Computed values

| Formula | Symmetry | Case | Method | Remark | Result |
|---|---|---|---|---|---|
| LaFe5 | P6/mmm | - | LDA | - | electronic density of states near the Fermi level (within about 0.2 eV) 1.188 states/eV per atom; spin polarization ratio near the Fermi energy -36.04 %; maximum site-projected spin moment 2.308 μ_B |
| barium lead nickel oxide (BaPbNiO3) | Imm2 | at 2.5 GPa | GGA-PBEsol | doubtful | electronic density of states near the Fermi level (within about 0.2 eV) 0.423 states/eV per atom |
| strontium copper oxide (SrCu2O3) | Cmmm | at 1.5 GPa | r²SCAN | - | electronic density of states near the Fermi level (within about 0.2 eV) 0.302 states/eV per atom |
| B2NAs | P3m1 | on the lattice of B2NP | GGA-PBEsol | - | electronic density of states near the Fermi level (within about 0.2 eV) 0.078 states/eV per atom; G_Hill 154.3 GPa; Young's modulus (Voigt–Reuss–Hill average) 389.4 GPa; elastic stiffness constant C11 433.3 GPa; elastic stiffness constant C12 159.5 GPa; elastic stiffness constant C13 140.4 GPa |